Calculated properties

When Ru2ZrN in Cmmm is calculated with HSE06, the DOS within ~0.2 eV of E_F is 0.486 states/eV per atom.
We ran WC on NbCd2Ag in P4/mmm and found that its DOS within ~0.2 eV of E_F is 0.575 states/eV per atom and its Fermi velocity averaged over the Fermi surface is 5.172 10⁵ m/s.
We ran LDA on CaNiGe in No. 129 and found that its DOS within ~0.2 eV of E_F is 0.701 states/eV per atom.
When LaWF6 in No. 225 is calculated with OFR2, the DOS within ~0.2 eV of E_F is 1.739 states/eV per atom.
When Ta2Fe2Ir3Rh in No. 69 is calculated with HLE17, the DOS within ~0.2 eV of E_F is 0.505 states/eV per atom, the near-E_F spin polarization is -67.08 % and the maximum local spin moment is 2.901 Bohr magnetons.
We ran MS-B86bl on HfNbCr4 in No. 216 and found that its DOS within ~0.2 eV of E_F is 0.589 states/eV per atom.
When LaMnFeSi2 in No. 119 is calculated with HSE06, the DOS within ~0.2 eV of E_F is 0.314 states/eV per atom, the near-E_F spin polarization is -41.03 % and the maximum local spin moment is 4.070 Bohr magnetons.
We ran LDA on BaCaZn2Pb2 in P-3m1 and found that its DOS within ~0.2 eV of E_F is 0.212 states/eV per atom.
We ran PBEsol on Ti3O in No. 167 (using the Zr3O cell parameters) and found that its DOS within ~0.2 eV of E_F is 0.805 states/eV per atom.
When HfTaNbC3 in No. 156 (biaxially strained by -1.2% in the (11-20) plane) is calculated with PBEsol, the DOS within ~0.2 eV of E_F is 0.285 states/eV per atom, the Drude ħω_p (rms average over x, y and z) is 5.802 eV, the direction-averaged resistivity scaling figure of merit (ρ_0λ) is 10.94 10⁻¹⁶ Ω m², the ΔE vs. the undeformed cell is 6.524 meV atom⁻¹ and the half-trace of the in-plane stress tensor (compression negative) is -8.006 GPa.
We ran WC on Lu2RuNi3 in No. 166 and found that its DOS within ~0.2 eV of E_F is 0.928 states/eV per atom.
We ran HSE06 on CaLa2AlO in No. 123 and found that its DOS within ~0.2 eV of E_F is 0.387 states/eV per atom, its VRH shear modulus G is 42.75 GPa, its E_Hill is 105.4 GPa, its single-crystal elastic constant C11 is 133.2 GPa, its single-crystal elastic constant C12 is 29.50 GPa and its single-crystal elastic constant C13 is 41.76 GPa.